DFT-HSE06 gives Sb_Cr in CrTa2 (space group I4/mmm, no. 139) (1 out of 9) a density of states N(E) averaged over approximately EF ± 0.4 eV of 0.522 states/eV per atom.
DFT-PBEsol predicts that Re substituting for In in TiAl3-type Pd3In (space group I4/mmm) (1 in 8) has a density of states N(E) averaged over approximately EF ± 0.4 eV of 0.606 states/eV per atom.
DFT-PBEsol gives neutral Va_Sc in B2Ir5Sc2Si (space group P4/mbm, no. 127) (40-atom supercell) a density of states N(E) averaged over approximately EF ± 0.4 eV of 0.298 states/eV per atom.
DFT-r2SCAN predicts that neutral Va_Ru in Rh2Ru (space group I4/mmm, no. 139) (27-atom supercell) has a density of states N(E) averaged over approximately EF ± 0.4 eV of 1.119 states/eV per atom.
DFT (LDA) gives Pb_Sb in RhSb2Zr6 (space group P31m, no. 157) (1 out of 6) a density of states N(E) averaged over approximately EF ± 0.4 eV of 0.907 states/eV per atom.
mTASK gives Hf_Ti in Ta4Ti (space group R-3m, no. 166) (1 out of 7) a density of states N(E) averaged over approximately EF ± 0.4 eV of 1.293 states/eV per atom.
HSEsol predicts that neutral Zn_Pd in NiPd2Zn (space group P4/mmm, no. 123) (32-atom supercell) has a density of states N(E) averaged over approximately EF ± 0.4 eV of 0.443 states/eV per atom.
BEEF-vdW gives vanadium substituting for Nb in B2MoNb (space group Amm2, no. 38) (1 out of 7) a density of states N(E) averaged over approximately EF ± 0.4 eV of 0.400 states/eV per atom.
DFT-r2SCAN predicts that neutral Va_Rh in B4Rh3Sc (space group P6_3/m, no. 176) (32-atom supercell) has a density of states N(E) averaged over approximately EF ± 0.4 eV of 0.231 states/eV per atom.
DFT-HSE06 predicts that neutral Ge_In in GeInN2Zr4 (space group P-6m2, no. 187) (32-atom supercell) has a density of states N(E) averaged over approximately EF ± 0.4 eV of 0.375 states/eV per atom.
MN15-L predicts that Ag_Ni (site 2 of 6) in Co2Fe3Ni6Pt (space group P3m1, no. 156) (with 16.7% silver) has a density of states N(E) averaged over approximately EF ± 0.4 eV of 1.009 states/eV per atom, a spin polarization around the Fermi energy of -74.69 %, a net μ_spin per cell of 16.95 Bohr magnetons and a highest spin moment of any atom of 3.147 Bohr magnetons.
DFT-r2SCAN gives neutral Va_Ti (next to 3 C and 3 N) in C2Cr2N3Ti3 (space group R-3m, no. 166) (40-atom supercell) a density of states N(E) averaged over approximately EF ± 0.4 eV of 0.338 states/eV per atom, a spin polarization around the Fermi energy of 42.94 %, a net μ_spin per cell of 20.02 Bohr magnetons and a highest spin moment of any atom of 2.377 Bohr magnetons.
mBEEF gives Cd_Li in LiNi2P2 (space group I4/mmm, no. 139) (1 out of 5) a density of states N(E) averaged over approximately EF ± 0.4 eV of 0.473 states/eV per atom.
DFT-HSE06 gives Pt5SbSn (space group P4/mmm, no. 123) a density of states N(E) averaged over approximately EF ± 0.4 eV of 0.296 states/eV per atom.
DFT-r2SCAN predicts that Ti2Pt2Co3Cu (space group Pm) has a density of states N(E) averaged over approximately EF ± 0.4 eV of 0.667 states/eV per atom, a spin polarization around the Fermi energy of -35.94 %, a highest spin moment of any atom of 1.716 Bohr magnetons and a ΔH_mix relative to TiPtCu2 (P21/m) and TiPtCo2 (P21/m) of 11.95 meV atom⁻¹.
MS1 gives neutral Va_Ta in Si2Ta2W (space group P4/mbm, no. 127) (30-atom supercell) a density of states N(E) averaged over approximately EF ± 0.4 eV of 0.488 states/eV per atom.
DFT-r2SCAN predicts that neutral P_Si in PSiTe2Y4 (space group P2/m, no. 10) (32-atom supercell) has a density of states N(E) averaged over approximately EF ± 0.4 eV of 0.304 states/eV per atom.
vdW-DF-cx gives AuSnSrZn2 (space group I4mm, no. 107) a density of states N(E) averaged over approximately EF ± 0.4 eV of 0.370 states/eV per atom.
BEEF-vdW predicts that Zn substituting for Rh in WRh3 (space group P63/mmc) (1 in 18) has a density of states N(E) averaged over approximately EF ± 0.4 eV of 0.729 states/eV per atom.
HISS gives IrMg4PtSn2 (space group P-6m2, no. 187) a density of states N(E) averaged over approximately EF ± 0.4 eV of 0.163 states/eV per atom.
DFT-PBEsol gives a neutral Sn-on-Y antisite in MgYSn2 (space group P4/mmm) (32-atom cell) a density of states N(E) averaged over approximately EF ± 0.4 eV of 0.470 states/eV per atom.
DFT-PBEsol gives Se substituting for P in LaTiPO (space group P4/nmm) (1 in 8) a density of states N(E) averaged over approximately EF ± 0.4 eV of 0.518 states/eV per atom.
MS0 gives MnFe5Ni (space group R3m) a density of states N(E) averaged over approximately EF ± 0.4 eV of 0.888 states/eV per atom, a spin polarization around the Fermi energy of -55.57 % and a highest spin moment of any atom of 3.264 Bohr magnetons.
DFT-HSE06 gives Zn_Co (site 1 of 6) in CoPd (space group P3m1, no. 156) (with 16.7% zinc) (remark: doubtful: the run may have ended in a false, metastable or unconverged electronic or spin state) a density of states N(E) averaged over approximately EF ± 0.4 eV of 0.455 states/eV per atom, a spin polarization around the Fermi energy of -38.18 %, a net μ_spin per cell of 11.55 Bohr magnetons and a highest spin moment of any atom of 2.314 Bohr magnetons.
TM gives Ru_Fe (14-fold site) in Fe5NbV4 (space group P4/mmm, no. 123) (1 out of 20) (remark: doubtful) a density of states N(E) averaged over approximately EF ± 0.4 eV of 1.074 states/eV per atom, a spin polarization around the Fermi energy of 36.71 %, a net μ_spin per cell of 17.35 Bohr magnetons and a highest spin moment of any atom of 1.591 Bohr magnetons.
TM gives Al4Ir3La2Pd (space group P-4m2, no. 115) a density of states N(E) averaged over approximately EF ± 0.4 eV of 0.646 states/eV per atom.
DFT-HSE06 predicts that Sn_V (site 2 of 2) in CV3Zr3 (space group Fd-3m, no. 227) (1 out of 12) has a density of states N(E) averaged over approximately EF ± 0.4 eV of 0.769 states/eV per atom.
DFT-r2SCAN gives Cd_Pd in Pd2Sc3Zn7 (space group C2/m, no. 12) (1 out of 6) a density of states N(E) averaged over approximately EF ± 0.4 eV of 0.661 states/eV per atom.
DFT-PBEsol gives neutral Va_Ir (site 1 of 3) in In3Ir5 (space group Cmmm, no. 65) (32-atom supercell) a density of states N(E) averaged over approximately EF ± 0.4 eV of 0.774 states/eV per atom.
DFT (LDA) predicts that CSi5 (space group P-6m2, no. 187) has a density of states N(E) averaged over approximately EF ± 0.4 eV of 0.148 states/eV per atom.
DFT-HSE06 predicts that Cr_Mn in MnPt3 (space group P6_3/mmc, no. 194) (with 25% chromium) has a density of states N(E) averaged over approximately EF ± 0.4 eV of 0.547 states/eV per atom, a spin polarization around the Fermi energy of 9.94 %, a net μ_spin per cell of 21.4 Bohr magnetons and a highest spin moment of any atom of 4.375 Bohr magnetons.
DFT-PBEsol gives neutral Va_Ir in Al3IrRh2 (space group P4/mmm, no. 123) (24-atom supercell) a density of states N(E) averaged over approximately EF ± 0.4 eV of 0.303 states/eV per atom.